Calculations on a neutral V_N center (site 7 of 8) in InGa2Al5N8 (#156) (64-atom cell, chemical potentials of the pure elements) with GGA-PBEsol yield an energy of formation of 4.53 eV.